Simulation summary

Q: What does HSE06 give for substitutional Sc on the Al site complexed with substitutional Zr on the Al site in wurtzite AlN (P6_3mc) (charge 0, spin 1/2, about C1 symmetry, nucleus: N with 3 Al at 1.86 to 1.89 Å and 1 Zr at 2.12 Å, 2.12 Å from the atom with the most spin)?
A: The nitrogen-14 hyperfine interaction tensor eigenvalue closest to zero is 8.47 MHz, the ¹⁴N principal hyperfine coupling constant (middle by magnitude) is 8.59 MHz, the largest-magnitude principal component of the nitrogen-14 hyperfine interaction is 13.7 MHz and the core spin-polarisation contribution to the ¹⁴N Fermi contact term is -1.29 MHz.

Task: estimate the HSE06 result for Nb on Ga's site in wurtzite GaN (P63mc) (charge 0, spin 1, about C3v symmetry, nucleus: N with 4 Ga at 1.94 to 1.96 Å, 5.07 Å from the atom with the most spin, mean of 3 alike).
Answer: nitrogen-14 hyperfine interaction tensor eigenvalue closest to zero 0.95 MHz, ¹⁴N principal hyperfine coupling constant (middle by magnitude) 0.96 MHz, largest-magnitude principal component of the nitrogen-14 hyperfine interaction 1.26 MHz and core spin-polarisation contribution to the ¹⁴N Fermi contact term -0.04 MHz